First-principles data

Q: What does r²SCAN give for RhPdZnIn [Pmmm]?
A: The permittivity at 633 nm (ε1) is -3.7 and the permittivity at 633 nm (ε2) is 17.

Task: estimate the r²SCAN result for BaMgPdGe2 [I-4m2].
Answer: permittivity at 633 nm (ε1) 3.9 and permittivity at 633 nm (ε2) 14